{"compound": "Sc2(CN2)3 (scandium carbodiimide)", "space_group": "R-3c, rhombohedral", "method": "DFT (r2SCAN)", "scandium electric field gradient (Vzz) [×10²¹ V/m²]": -0.52, "scandium electric field gradient (EFG) asymmetry parameter": 0.00, "Sc quadrupolar coupling constant CQ (absolute value) [MHz]": 2.79, "highest pure quadrupole resonance frequency of scandium [MHz]": 0.597, "carbon electric field gradient (Vzz) [×10²¹ V/m²]": -4.19, "carbon electric field gradient (EFG) asymmetry parameter": 0.18}
{"compound": "Ba3Pt2", "space_group": "R-3c", "method": "DFT (r2SCAN)", "formation energy per atom [eV atom⁻¹]": -0.75}
{"compound": "SrPdCuP2", "space_group": "I-4m2", "method": "DFT (r2SCAN)", "color coordinate L*": 70, "a* coordinate in CIELAB color space": 1, "CIE b*": 3, "chroma (C*ab)": 4}
{"compound": "Sc3Hf4TaN8", "space_group": "R-3m", "method": "DFT (r2SCAN)", "unscreened Drude plasma energy [eV]": 6.10, "lowest unscreened intraband plasma energy over electric-field directions [eV]": 5.86, "lowest plasmon energy ħω_pl [eV]": 2.87, "optical transparency window width ΔE above the plasmon [eV]": 0.05, "negative of the ratio of the real to the imaginary part of the permittivity at 633 nm": 5.5, "solar absorptivity of the opaque material [%]": 19}
{"compound": "Ag6In5Ga intermetallic", "space_group": "Immm, orthorhombic", "method": "DFT (r2SCAN)", "interband contribution to ε2 at 3 eV": 6.8, "interband contribution to ε2 at 5 eV": 2.9}
{"compound": "BaTmAuTe3", "space_group": "Cmcm", "method": "r²SCAN+rVV10", "shortest Au–Te bond length [Å]": 2.74, "shortest Tm–Te bond length [Å]": 3.06, "shortest Ba–Te bond length [Å]": 3.48}
{"compound": "KSeH", "space_group": "P21/m", "method": "r²SCAN+rVV10", "shortest H–Se bond length [Å]": 1.47, "shortest K–Se bond length [Å]": 3.34}
{"compound": "CaCo4In6 intermetallic", "space_group": "I-42m, tetragonal", "method": "DFT (r2SCAN)", "mean atomic volume [Å³ per atom]": 19.8}